Calculated properties

mBEEF run on ZrMoGe [Pnma] finished: density of states within about 0.4 eV of the Fermi level = 0.447 states/eV per atom
DFT-PBEsol run on LaMn4Se8 [R-3m], neutral Mn vacancy (site 2 of 2), 26-atom cell finished: density of states within about 0.4 eV of the Fermi level = 0.658 states/eV per atom, spin polarisation near the Fermi level = -21.11 %, net spin moment of the cell = 16.81 μB, largest spin moment on one atom = 2.581 μB